Computed values

Al<sub>2</sub>O<sub>3</sub> (0001) [R-3c]/V<sub>2</sub>MoO<sub>8</sub> (010) [Cmm2]
functional: r²SCAN+rVV10
ideal work of separation (W<sub>sep</sub>): 1.04 J m-2
shortest nearest-neighbour distance across the interface: 1.82 Å
dipole potential step across the interface: -0.62 eV

Ho (10-10) [P6<sub>3</sub>/mmc]/BaSnO<sub>3</sub> (100) [Pm-3m]
functional: r²SCAN+rVV10
remark: this method failed a lab check: work of separation
ideal work of separation (W<sub>sep</sub>): 1.33 J m-2

HfO<sub>2</sub> (010) [Pbca]/PrN (100) [Fm-3m]
functional: r²SCAN+rVV10
ideal work of separation (W<sub>sep</sub>): 1.92 J m-2
shortest nearest-neighbour distance across the interface: 2.17 Å
dipole potential step across the interface: 3.02 eV

FeRh (100) [Pm-3m]/Rb<sub>2</sub>P<sub>3</sub> (111) [Fmmm]
functional: r²SCAN+rVV10
remark: this method failed a lab check: work of separation
ideal work of separation (W<sub>sep</sub>): 1.82 J m-2

HfO<sub>2</sub> (001) [P4<sub>2</sub>/nmc]/ScN (100) [Fm-3m]
functional: r²SCAN+rVV10
ideal work of separation (W<sub>sep</sub>): 1.87 J m-2
shortest nearest-neighbour distance across the interface: 2.05 Å
dipole potential step across the interface: 1.80 eV

Cm AlGa3N4(010) [wurtzite (11-20)] on P-31m CaSb2O6(10-12)
functional: r²SCAN+rVV10
ideal work of separation (W<sub>sep</sub>): 1.81 J m-2
shortest nearest-neighbour distance across the interface: 1.84 Å
dipole potential step across the interface: 0.78 eV

NaO (0001) [P-62m]/InGaN<sub>2</sub> (100) [Pmc2<sub>1</sub>] [wurtzite (11-20)]
functional: r²SCAN+rVV10
ideal work of separation (W<sub>sep</sub>): 1.17 J m-2
shortest nearest-neighbour distance across the interface: 1.93 Å
dipole potential step across the interface: -3.57 eV

Si<sub>3</sub>Ge (112) [P-4m2] [diamond structure (110)]/Y<sub>2</sub>O<sub>3</sub> (110) [Ia-3]
functional: r²SCAN+rVV10
ideal work of separation (W<sub>sep</sub>): 1.93 J m-2
shortest nearest-neighbour distance across the interface: 1.68 Å
dipole potential step across the interface: 2.71 eV

SrNb<sub>4</sub>O<sub>6</sub> (001) [P4/mmm]/Ta (100) [Im-3m]
functional: r²SCAN+rVV10
ideal work of separation (W<sub>sep</sub>): 2.26 J m-2
shortest nearest-neighbour distance across the interface: 2.15 Å
work function of the film minus that of the substrate: -0.96 eV

TiGa<sub>3</sub> (001) [I4/mmm]/BeO (10-10) [P6<sub>3</sub>mc]
functional: r²SCAN+rVV10
remark: this method failed a lab check: work of separation
ideal work of separation (W<sub>sep</sub>): 0.80 J m-2

P42/nmc ZrO2(001) on I4/mmm Bi2O2Te(112)
functional: r²SCAN+rVV10
ideal work of separation (W<sub>sep</sub>): 0.44 J m-2
shortest nearest-neighbour distance across the interface: 2.36 Å
dipole potential step across the interface: 0.39 eV

Li (110) bonded to RuSi (110)
functional: r²SCAN+rVV10
separation work: 2.06 J m-2
W<sub>adh</sub> (upper limit 2 × metal surface energy): 1.10 J m-2
Young–Dupré contact angle: 0 °
interfacial separation: 2.21 Å

Gd<sub>2</sub>Ti<sub>2</sub>O<sub>7</sub> (100) [Fd-3m]/BaBr<sub>2</sub> (100) [Pnma]
functional: r²SCAN+rVV10
ideal work of separation (W<sub>sep</sub>): 0.78 J m-2
shortest nearest-neighbour distance across the interface: 2.42 Å
dipole potential step across the interface: 0.04 eV

BiOBr (001) [P4/nmm]/SrS<sub>2</sub> (001) [I4/mcm]
functional: r²SCAN+rVV10
ideal work of separation (W<sub>sep</sub>): 0.23 J m-2
shortest nearest-neighbour distance across the interface: 3.39 Å
dipole potential step across the interface: -0.11 eV

CuAu<sub>3</sub> (100) [Pm-3m]/K<sub>3</sub>Sb (10-11) [P6<sub>3</sub>/mmc]
functional: r²SCAN+rVV10
remark: this method failed a lab check: work of separation
ideal work of separation (W<sub>sep</sub>): 1.25 J m-2

P-4m2 InGaSb2(100) [zincblende (110)] on P212121 GeF2(011)
functional: r²SCAN+rVV10
ideal work of separation (W<sub>sep</sub>): 0.23 J m-2
shortest nearest-neighbour distance across the interface: 2.38 Å
dipole potential step across the interface: -0.04 eV

Mo(110) on Al2O3(0001) (corundum structure)
functional: r²SCAN+rVV10
remark: this method failed a lab check: a work of adhesion's change between two substrates
separation work: 1.42 J m-2
W<sub>adh</sub> (upper limit 2 × metal surface energy): 1.42 J m-2
Young–Dupré contact angle: 125 °

Fm-3m MgO(100) on Pm-3m SrTiO3(100)
functional: r²SCAN+rVV10
ideal work of adhesion: 1.06 J m-2
smallest atom-to-atom distance between the two slabs: 2.06 Å
potential energy step across the interfacial dipole layer: -1.02 eV

Pb<sub>2</sub>ZrTiO<sub>6</sub> (110) [I4mm] [perovskite (100)]/AlGaAs<sub>2</sub> (001) [P-4m2] [zincblende (100)]
functional: r²SCAN+rVV10
ideal work of separation (W<sub>sep</sub>): 1.25 J m-2
shortest nearest-neighbour distance across the interface: 1.88 Å
dipole potential step across the interface: -1.23 eV

P63/mmc MoTe2(0001) on Pnma SnS(100)
functional: r²SCAN+rVV10
ideal work of separation (W<sub>sep</sub>): 0.38 J m-2
shortest nearest-neighbour distance across the interface: 3.60 Å
dipole potential step across the interface: 0.03 eV

ZnTe (110) [F-43m]/Sr<sub>2</sub>GeSe<sub>4</sub> (100) [Ama2]
functional: r²SCAN+rVV10
ideal work of separation (W<sub>sep</sub>): 0.60 J m-2
shortest nearest-neighbour distance across the interface: 2.49 Å
dipole potential step across the interface: 1.12 eV

ZrRu (100) [Pm-3m]/La<sub>3</sub>TaO<sub>7</sub> (110) [Cmcm]
functional: r²SCAN+rVV10
remark: this method failed a lab check: work of separation
ideal work of separation (W<sub>sep</sub>): 1.65 J m-2

HfO<sub>2</sub> (001) [P4<sub>2</sub>/nmc]/Sr<sub>3</sub>V<sub>2</sub>O<sub>8</sub> (01-12) [R-3m]
functional: r²SCAN+rVV10
ideal work of separation (W<sub>sep</sub>): 0.95 J m-2
shortest nearest-neighbour distance across the interface: 2.18 Å
dipole potential step across the interface: 1.88 eV

Ba (110) bonded to SrO (001)
functional: r²SCAN+rVV10
remark: this method failed a lab check: a work of adhesion's change between two substrates
separation work: 0.38 J m-2
W<sub>adh</sub> (upper limit 2 × metal surface energy): 0.38 J m-2
Young–Dupré contact angle: 92 °